Computed values

a-As0.16S0.84 by r2SCAN+rVV10 (remark: a learned potential made the glass; this method failed its lab check; its conductivities tend to be low) -> thermal conductivity (Allen-Feldman, 600 K) 0.164 W/m-K
a-Ta0.51Te0.49O2.255 by r2SCAN+rVV10 (remark: a learned potential made the glass) -> isochoric specific heat capacity from harmonic phonons at 500 K 0.378 J/g·K, isochoric specific heat capacity from harmonic phonons at 600 K 0.391 J/g·K